Calculated properties

[r2SCAN+rVV10] In5Bi3O [I4/mcm], (110) surface: E_surf = 0.48 J m-2
[r2SCAN] MnAl2Si [P63/mmc], (10-12) face: E_surf = 1.50 J m-2
[r2SCAN] ordered Hf0.5Zr1.5N [P-3m1], (20-21) face: E_surf = 1.62 J m-2
[r2SCAN+D4] CdP2O6N2H6 [P21], (20-1) face (remark: perhaps lowered by a distortion): E_surf = 0.77 J m-2
[r2SCAN] BiCu3Al4O12 [Im-3], (110) face: E_surf = 1.43 J m-2
[r2SCAN] magnesium thioindate [I-42m], (103) face: E_surf = 0.57 J m-2
[r2SCAN] Ca7SnTe8F48 [R3m], (01-12) face (remark: perhaps lowered by a distortion): E_surf = 0.18 J m-2
[r2SCAN] GaAlSi2C2N2 [Pm], (001) face: E_surf = 2.05 J m-2